| compound | system | method | remark | result |
|---|---|---|---|---|
| near-interface oxygen vacancy in the Al₂O₃/In-terminated InP(001) stack | 0.1 Å into the amorphous Al2O3 from interface 1, the upper cation-terminated (001) face of InP against Al2O3 | TASK | one site in one model; includes a wider rearrangement of the stack; a lower structure may be missing; the same calculation in HSE06 missed its lab check | defect transition level (+2/0) above E_V of InP 0.08 eV |
| interstitial H near the HfO₂/In-terminated InP(001) interface | 1.3 Å into the InP from interface 2, the lower cation-terminated (001) face of InP against HfO2, bonded to 1 O at charge +1, bonded to 1 Hf + 1 In at charge -1 | DFT-r2SCAN | one site in one model; a metastable level in HSE06; its depth differs with its charge; the same calculation in HSE06 missed its lab check | defect transition level (0/-1) above E_V of InP 0.53 eV |